Calculated properties

## InZn8Au6 (R-3)
DFT-r2SCAN results
bulk modulus: 105 GPa

## Ag2SeS3 (Cc)
DFT-r2SCAN results
bulk modulus: 31 GPa

## Zn5Ti4Sc (P4/mmm)
DFT-r2SCAN results
bulk modulus: 108 GPa

## CoHfSc (C2/m)
DFT-r2SCAN results
bulk modulus: 95 GPa

## SrAgF4 (C2/m)
DFT-r2SCAN results
bulk modulus: 51 GPa

## Pd9SnGe2 (P4/mmm)
DFT-r2SCAN results
bulk modulus: 174 GPa

## Zn3WHf4 (P4/mmm)
DFT-r2SCAN results
bulk modulus: 133 GPa

## PdVF6 (P-1)
r²SCAN+U results
bulk modulus: 30 GPa

## Tl3AsS3 (R3m)
r²SCAN+rVV10 results
bulk modulus: 26 GPa

## CuO2F3 (P2/m)
r²SCAN+rVV10 results
bulk modulus: 38 GPa

## HfPd6Ga (P4/mmm)
DFT-r2SCAN results
bulk modulus: 183 GPa

## Nb5Ge2Sb (I4/mcm)
DFT-r2SCAN results
bulk modulus: 183 GPa